Crystal & Symmetry & Case & Theory & Remark & K0 [GPa] \\
\hline
HfScCu2Si2 & P21/m & - & PET-OMAD-S (machine-learned potential) & - & 128 \\
Ti7Ni6 & R-3m, no. 166 & - & PET-OMat-S (machine-learned potential) & - & 146 \\
ScAuPd & P4/mmm, no. 123 & - & r2SCAN meta-GGA & - & 133 \\
Y2Mn3CoSi4 & P-4m2 & - & DFT (PBEsol) & - & 148 \\
Ta2W6NbCo & Amm2, no. 38 & - & MACE-MPA-0 (machine-learned potential) & - & 284 \\
Nb7Ge & Pm-3, no. 200 & - & HSE06 hybrid DFT & - & 184 \\
FrCsNaSb & P-3m1, no. 164 & - & r2SCAN meta-GGA & - & 11 \\
TaHg3 & P-6m2, no. 187 & cell parameters taken from TaAu3 & HSE06 hybrid DFT & - & 219 \\
CoRuNi2 & Pm, no. 6 & - & PET-OMat-S (machine-learned potential) & - & 195 \\
AlGa4NP4 & R3m, no. 160 & - & PET-OMAD-S (machine-learned potential) & - & 91 \\
GdOH & R-3m & - & r2SCAN meta-GGA & - & 110 \\
Fe10CoPt & P-1, no. 2 & - & EAM (force field) & - & 194 \\
Fe2Ir & C2/m, no. 12 & - & PET-OMat-S (machine-learned potential) & - & 169 \\
CoAg2CuSn4 & P3m1, no. 156 & - & PET-OMat-S (machine-learned potential) & - & 70 \\
ordered Mo1.5W1.5Sn & R-3, no. 148 & - & SevenNet-l3i5 (machine-learned potential) & - & 204 \\
Hf4FeCu3 & P4/mmm, no. 123 & - & SevenNet-0 (machine-learned potential) & - & 127 \\
Hf5Ga3 & P4/mmm, no. 123 & - & PET-OMat-S (machine-learned potential) & doubtful: it relaxed to a cell whose proportions differ from the given one's by over 8% & 111 \\
Ta3Fe2Au & P4/mmm, no. 123 & - & DFT (PBEsol) & - & 235 \\
BaSrZnLaTe4 & P2/m & - & DFT (PBEsol) & - & 37 \\
Sc2Pd9Ga & P4/mmm & - & DFT (PBEsol) & - & 175 \\
Y3Rh2NiIn3 & P-62m & - & PET-OMat-S (machine-learned potential) & - & 87 \\
InLu5N6 & C2/m, no. 12 & - & DFT (PBEsol) & - & 183 \\
La2NiCu & Fm-3m, no. 225 & - & SevenNet-0 (machine-learned potential) & - & 61 \\
Ca3SO6 & R-3 & on the lattice of Ca3SeO6 & MACE-MPA-0 (machine-learned potential) & - & 74 \\